{"formula": "a 5-layer stack of BN in Ab Bc Ab Bc Ab stacking", "case": "sites lettered from the bottom, anions in capitals", "xc": "optB86b-vdW", "remark": "not checked against measurements", "calculated VBM–CBM gap [eV]": 4.31}
{"formula": "barium-doped ZrO2 in the polar Pca2_1 phase, Ba on 3.12% of cation sites with compensating V_O on 1.56% of O sites", "case": "epitaxially strained to the (111) plane of the polar phase at +2% biaxial strain, in its own lowest-energy orientation, single Zr31BaO63 SQS", "xc": "LDA", "remark": "not checked against measurements", "calculated VBM–CBM gap (counting any defect levels) [eV]": 3.69}